DFT results

| Compound | Space group | System | Theory | Remark | Surface energy γ [J m⁻²] |
|---|---|---|---|---|---|
| Hf2Se3 | C2/c | (010) surface, 16.7 Å film | LDA | doubtful: it includes the strain energy of another functional's geometry | 0.81 |
| trigonal Sn2Zn2CaSr (11-20) surface | P3m1, #156 | film 4.7 angstroms in thickness | GGA-PBEsol | - | 0.89 |
| orthorhombic NiRhMo2 (110) surface | Pmmm, #47 | film 8.8 angstroms in thickness | LDA | doubtful: it includes the strain energy of another functional's geometry | 2.79 |
| tetragonal Zn4Pd5Zr (110) surface | P4/mmm, #123 | film 8.5 angstroms in thickness | GGA-PBEsol | - | 1.55 |
| tetragonal Cu7Ag (110) surface | P4/mmm, #123 | film 9.2 angstroms in thickness | BEEF-vdW | doubtful: it includes the strain energy of another functional's geometry | 1.18 |
| monoclinic BiAs3Se6 (010) surface | P2_1/m, #11 | film 7.7 angstroms in thickness | GGA-PBEsol | - | 0.31 |
| orthorhombic CuBa2O3 (100) surface | Immm, #71 | film 5.6 angstroms in thickness | r²SCAN+rVV10 | - | 1.58 |
| U3Si | I4/mcm | (101) surface, 7.3 Å film | r²SCAN | - | 1.82 |
| tetragonal Al2CuPtRu2 (110) surface | P4/mmm, #123 | film 4.3 angstroms in thickness | PET-MAD-S 1.6 (machine-learned potential) | - | 1.93 |
| tetragonal Zn4IrSc5 (101) surface | P4/mmm, #123 | film 12.8 angstroms in thickness | MACE-MPA-0 (machine-learned potential) | - | 1.43 |
| tetragonal Zn4Mg5 (100) surface | I4/mmm, #139 | film 4.4 angstroms in thickness | GGA-PBEsol | - | 0.85 |
| orthorhombic CrHfP (001) surface | Pnma, #62 | film 14.9 angstroms in thickness | GGA-PBEsol | - | 2.44 |
| tetragonal CuNi2Mn (100) surface | I4/mmm, #139 | film 3.6 angstroms in thickness | r²SCAN | - | 2.06 |
| orthorhombic triiron boride (Fe3B) | Pnma, #62 | (010) surface plane, film 6.5 angstroms in thickness | MACE-MPA-0 (machine-learned potential) | - | 3.12 |
| Pd4Au4Ag | I4/mmm | (100) surface, 12.7 Å film | HSE | doubtful: it includes the strain energy of another functional's geometry | 1.35 |
| tetragonal CrLiKO4 (100) surface | I-4, #82 | film 5.5 angstroms in thickness | GGA-PBEsol | - | 0.15 |
| ZrRuSb | F-43m | (110) surface, 19.9 Å film | GGA-PBEsol | - | 1.55 |
| Fe3N2 | Pnma | (001) surface, 11.0 Å film | r²SCAN | - | 1.73 |
| tetragonal NbFr2SeBr5 (100) surface | I4mm, #107 | film 11.3 angstroms in thickness | r²SCAN | - | 0.11 |
| TiIrZn2 | F-43m | (110) surface, 12.9 Å film | r²SCAN+SOC | doubtful: the cells may differ in a second way, such as a distortion that only some of them made, so their differences needn't come from the stated change | 1.67 |
| monoclinic AlIn2 (001) surface | C2/c, #15 | film 11.1 angstroms in thickness | HISS | doubtful: it includes the strain energy of another functional's geometry | 0.53 |
| tetragonal Cu4Au5Ge (101) surface | P4/mmm, #123 | film 12.2 angstroms in thickness | SOGGA | doubtful: it includes the strain energy of another functional's geometry | 1.37 |
| orthorhombic In2CuCa (010) surface | Cmcm, #63 | film 10.6 angstroms in thickness | BLYP | doubtful: it includes the strain energy of another functional's geometry | 0.35 |
| tetragonal Zn3BeS4 (100) surface | I-42m, #121 | film 10.5 angstroms in thickness | PET-OMat-S (machine-learned potential) | - | 1.20 |
| PdAg2 | Pnma | (001) surface, 4.5 Å film | optB88-vdW | doubtful: it includes the strain energy of another functional's geometry | 1.19 |
| monoclinic SrSbO2Cl (110) surface | P2_1/m, #11 | film 10.5 angstroms in thickness | HSE | - | 0.33 |
| ScTiP | P4/nmm | (001) surface, 14.1 Å film | HSEsol | doubtful: it includes the strain energy of another functional's geometry | 1.34 |
| trigonal Rh7Ir2 (11-20) surface | P-31m, #162 | film 7.0 angstroms in thickness | LDA | doubtful: it includes the strain energy of another functional's geometry | 3.21 |
| monoclinic Sc3Te4 (001) surface | C2/m, #12 | film 6.3 angstroms in thickness | r²SCAN | - | 0.94 |
| orthorhombic Sn4AuRb3 (100) surface | Pmmn, #59 | film 14.1 angstroms in thickness | MACE-MPA-0+D3(BJ) (machine-learned potential) | - | 0.33 |
| tetragonal SnCoTi4 (101) surface | P4/mcc, #124 | film 6.0 angstroms in thickness | r²SCAN | - | 1.59 |
| SrRhO6I | P312 | (11-20) surface, 5.2 Å film | BEEF-vdW | doubtful: it includes the strain energy of another functional's geometry | 0.72 |